{"formula": "La3Ag2NiGa2Sn", "sg": "Amm2, #38", "xc": "r2SCAN", "atomic volume [Å³ per atom]": 23.2}
{"formula": "AgGaAl5", "sg": "P4/mmm, #123", "case": "neutral V_{Ag} defect, 28-atom supercell, elemental reference states", "xc": "rMS-RPBEl", "defect formation energy [eV]": 1.02}